First-principles data

| crystal | functional | remark | static dielectric constant |
|---|---|---|---|
| amorphous H-Si-C-N (27 at.% Si, 24 at.% C and 5 at.% N, balance H, mass density 2.142 g cm⁻³) | DFT (r2SCAN) | a learned potential made the glass | 6.58 |